HfSeS/SnSe₂ vdW heterojunction; r2SCAN+rVV10; binding energy per unit area 13.1 meV/Å^2; d_interlayer 3.38 Å; interface dipole 0.0255 eV
WTeS/HfSSe vdW heterojunction; r2SCAN+rVV10; binding energy per unit area 15.7 meV/Å^2; d_interlayer 3.40 Å; interface dipole -0.00778 eV
arsenene/InSe vdW heterojunction; r2SCAN+rVV10; binding energy per unit area 11.7 meV/Å^2; d_interlayer 3.59 Å; interface dipole -0.0410 eV
PbBi₂Te₄/PtS₂ vdW heterojunction; r2SCAN+rVV10; binding energy per unit area 13.9 meV/Å^2; d_interlayer 3.51 Å; interface dipole -0.103 eV
ScOBr on GeSe; r2SCAN+rVV10; binding energy per unit area 12.6 meV/Å^2; d_interlayer 3.44 Å; interface dipole -0.0950 eV
PtSe2 on PbI2; r2SCAN+rVV10; binding energy per unit area 10.9 meV/Å^2; d_interlayer 3.61 Å; interface dipole 0.106 eV
W₀.₂₅Mo₀.₇₅Te₂/PbI₂ vdW heterojunction; r2SCAN+rVV10; binding energy per unit area 11.6 meV/Å^2; d_interlayer 3.87 Å; interface dipole 0.0293 eV
WSeS/HfS₃ vdW heterojunction; r2SCAN+rVV10; binding energy per unit area 17.6 meV/Å^2; d_interlayer 3.35 Å; interface dipole 0.0294 eV
LaOBr/BiTeI vdW heterojunction; r2SCAN+rVV10; binding energy per unit area 9.74 meV/Å^2; d_interlayer 3.61 Å; interface dipole -0.0282 eV
BiOCl/ZrNBr vdW heterojunction; r2SCAN+rVV10; binding energy per unit area 12.3 meV/Å^2; d_interlayer 3.36 Å; interface dipole -0.0162 eV
MoS₂/HfSe₃ vdW heterojunction; r2SCAN+rVV10; binding energy per unit area 17.3 meV/Å^2; d_interlayer 3.47 Å; interface dipole 0.0961 eV
WTe₂/MoSi₂N₄ vdW heterojunction; r2SCAN+rVV10; binding energy per unit area 19.0 meV/Å^2; d_interlayer 3.62 Å; interface dipole 0.132 eV
WTeS/SnSe vdW heterojunction; r2SCAN+rVV10; binding energy per unit area 20.5 meV/Å^2; d_interlayer 3.27 Å; interface dipole 0.148 eV
MoS2 on PbBi2Te4; r2SCAN+rVV10; binding energy per unit area 15.4 meV/Å^2; d_interlayer 3.48 Å; interface dipole 0.107 eV
MgAl₂Se₄/WTeS vdW heterojunction; r2SCAN+rVV10; binding energy per unit area 14.5 meV/Å^2; d_interlayer 3.49 Å; interface dipole -0.106 eV
CdBr₂/HfSeS vdW heterojunction; r2SCAN+rVV10; binding energy per unit area 11.2 meV/Å^2; d_interlayer 3.40 Å; interface dipole -0.0554 eV
MoTe₂/WS₂ vdW heterojunction; r2SCAN+rVV10; binding energy per unit area 17.4 meV/Å^2; d_interlayer 3.68 Å; interface dipole -0.0476 eV
SrFI/GaS vdW heterojunction; r2SCAN+rVV10; binding energy per unit area 10.1 meV/Å^2; d_interlayer 3.68 Å; interface dipole -0.0264 eV
WSi2N4 on HfNI; r2SCAN+rVV10; binding energy per unit area 18.2 meV/Å^2; d_interlayer 3.52 Å; interface dipole -0.0777 eV
Sb₂Te₃/ZrSeS vdW heterojunction; r2SCAN+rVV10; binding energy per unit area 14.3 meV/Å^2; d_interlayer 3.46 Å; interface dipole -0.184 eV
MoTeS/W₀.₇₅Mo₀.₂₅Se₂ vdW heterojunction; r2SCAN+rVV10; binding energy per unit area 17.6 meV/Å^2; d_interlayer 3.43 Å; interface dipole 0.0882 eV
BiTeI/MoS₂ vdW heterojunction; r2SCAN+rVV10; binding energy per unit area 13.4 meV/Å^2; d_interlayer 3.55 Å; interface dipole -0.0659 eV
Sb₂Te₃/HfSSe vdW heterojunction; r2SCAN+rVV10; binding energy per unit area 14.5 meV/Å^2; d_interlayer 3.49 Å; interface dipole -0.149 eV
YOI/HfNI vdW heterojunction; r2SCAN+rVV10; binding energy per unit area 12.6 meV/Å^2; d_interlayer 3.88 Å; interface dipole -0.00886 eV
MoSe₂/SnSb₂Te₄ vdW heterojunction; r2SCAN+rVV10; binding energy per unit area 15.8 meV/Å^2; d_interlayer 3.58 Å; interface dipole 0.0380 eV
GaGeTe/MoO₃ vdW heterojunction; r2SCAN+rVV10 (remark: unreliable, as it has next to no gap); binding energy per unit area 13.5 meV/Å^2; d_interlayer 3.13 Å
HfSSe/PtS₂ vdW heterojunction; r2SCAN+rVV10; binding energy per unit area 14.4 meV/Å^2; d_interlayer 3.39 Å; interface dipole -0.00707 eV
InSe/PbI₂ vdW heterojunction; r2SCAN+rVV10; binding energy per unit area 9.51 meV/Å^2; d_interlayer 3.63 Å; interface dipole 0.0534 eV
MgBr₂/PdSe₂ vdW heterojunction; r2SCAN+rVV10; binding energy per unit area 10.4 meV/Å^2; d_interlayer 3.42 Å; interface dipole -0.111 eV
PbFI/SnS₂ vdW heterojunction; r2SCAN+rVV10; binding energy per unit area 10.7 meV/Å^2; d_interlayer 3.58 Å; interface dipole -0.0183 eV
MoSTe/W₀.₇₅Mo₀.₂₅S₂ vdW heterojunction; r2SCAN+rVV10; binding energy per unit area 18.0 meV/Å^2; d_interlayer 3.71 Å; interface dipole -0.0945 eV
PtTe₂/W₀.₅Mo₀.₅Se₂ vdW heterojunction; r2SCAN+rVV10; binding energy per unit area 15.8 meV/Å^2; d_interlayer 3.65 Å; interface dipole 0.0165 eV